When L12 Ni₃Cu is calculated with r2SCAN, the formation energy is 0.05 eV per atom.
We ran r2SCAN+U+rVV10 on Bi₂MnFeO₆ in No. 7 and found that its formation energy is -1.60 eV per atom.
When Mn₂VO₄ in No. 141 is calculated with r2SCAN+U, the formation energy is -2.18 eV per atom.
We ran r2SCAN+U+rVV10 on CoO2 in R-3m and found that its formation energy is -0.81 eV per atom.
We ran r2SCAN on LaMnSiF in No. 129 and found that its formation energy is -1.92 eV per atom.
We ran r2SCAN on NaFeS2 in Cmce and found that its formation energy is -0.89 eV per atom.
We ran r2SCAN+U on HeNiF3 in Fm-3m and found that its formation energy is -1.40 eV per atom.
When Cs₂LiLuBi₂ in No. 115 is calculated with r2SCAN, the formation energy is -0.74 eV per atom.